DFT results

orthorhombic Ba2CoCsO4 (Cmcm) | r2SCAN+U | electron DOS mass mde: 14 m_0 | effective density of states in the conduction band at room temperature: 1.3e+21 cm⁻³ | spacing of the two lowest conduction bands in the spin channel of the CBM: 0.00 eV | hole effective mass mp*: 5.1 m_0 | hole density-of-states effective mass: 7.9 m_0 | Nv at room temperature: 5.6e+20 cm⁻³